We ran r2SCAN+rVV10 on the reaction Si-CH3 + CH3OH → Si-OCH3 + CH4 of one molecule with one Si-CH3 bond in hydrogenated amorphous SiCN with 39 atomic percent hydrogen (simulated as Si₃₆N₂₂C₂₈H₅₄) (at one 1.87 Å bond picked as typical, with the attacked Si bonded to 1 H and 3 C, and the leaving C to 3 H and 1 Si at angles of 105°, 113° and 114° to the bond, with the molecule beside it, before it reacts) (remark: the glass is a bond-switching model) and found that its interatomic distance from the attacked Si center to the leaving-group C is 1.87 Å, its distance between the attacked Si and the O of the molecule is 5.49 Å, its distance d(O–H) between the molecule's O and the H being transferred is 0.98 Å and its C···H distance (leaving atom to transferred atom) is 5.02 Å.